| Compound | Case | Theory | Remark | Result |
|---|---|---|---|---|
| reaction Si2H6(a) + Cl(a) → SiH3SiH2(a) + HCl(a) on Si-terminated (112) tetragonal MoSi2 precovered to 4.8 Cl per nm² | lateral cell area: 1.24 nm² | rev-vdW-DF2 | the surface itself rearranges; the layer rearranges into a higher form than its reference, and a lower one may exist | d_TS(Si-H), breaking bond 1.82 Å; d_TS(H-Cl), forming bond 1.68 Å; ν‡ (magnitude of the imaginary frequency, fixed slab) 811 1/cm; net Bader charge on the adsorbate in the activated complex -0.24 e; ΔZPE‡ (forward) -0.12 eV |
| bond scission step Si2H6* → SiH3SiH2* + H* on the Co/Si-terminated (100) facet of CoSi at an initial coverage of 8.5 Cl* per nm² | lateral cell area: 1.17 nm² | rev-vdW-DF2 | the layer rearranges into a higher form than its reference, and a lower one may exist | d_TS(Si-H), breaking bond 2.09 Å; ν‡ (magnitude of the imaginary frequency, fixed slab) 508 1/cm; net Bader charge on the adsorbate in the activated complex 0.08 e; ΔZPE‡ (forward) -0.05 eV |